Calculated properties

formula & symmetry & functional & result \\
\hline
Sc3HfSb4 & Cmmm & r2SCAN+rVV10 & optical reflectivity R at 450 nm 43 %; optical reflectivity R at 550 nm 45 %; optical reflectivity R at 633 nm 42 %; optical reflectivity R at 650 nm 42 % \\
NaTlIBr & R3m & r2SCAN+rVV10 & nearest-neighbour bond length d(Na–Br) 2.98 Å; nearest-neighbour bond length d(Na–I) 3.20 Å; nearest-neighbour bond length d(Tl–Br) 3.38 Å \\